Compound; Space group; Method; Remark; Formation energy [eV per atom]
Sn2ZrHf2Se10; P-3m1; optB88-vdW; doubtful: it includes the strain energy of another functional's geometry; -1.00